Computed values

α-cristobalite SiO2(101) surface with 4.9 single silanol groups per nm², band of the symmetric C-H stretch of CH3 bonded to Si (3 modes per cell) at the reacting site before the step O-SiMe3* + GaMe3 → O-GaMe2* + SiMe4 (earlier: SiMe3(NMe2) binds at O-H and loses NMe2 as HNMe2), 1.6 nm² per periodic cell by r2SCAN+rVV10 (remark: not checked against measurements) => infrared intensity (per cell, field normal to the surface) 2.2 km/mol
otherwise H-terminated Si(001)-2×1, band of the Si-H stretch of SiH3 bonded to Si (mixed with the Si-H stretch of SiH3 bonded to C; one mode per cell) at the reacting site after the step Si2H6(g) → SiH3* + SiH3* (at the two atoms of one dimer (bare Si and bare C)), 2.4 nm² per periodic cell by DFT (PBEsol) (remark: not checked against measurements; the product may have lower forms; rough, from few k-points) => infrared intensity (per cell, summed over both in-plane directions) 50 km/mol